{"formula": "Co2PdTa4Se12", "sg": "C2/m", "case": "r2SCAN structure, axes b < a < c", "xc": "DFT-r2SCAN", "remark": "without dispersion, so weakly bound layers or chains may lie too far apart; its Fermi surface is small, so slight doping could change this greatly", "mean Fermi velocity [×10⁵ m/s]": 5.17}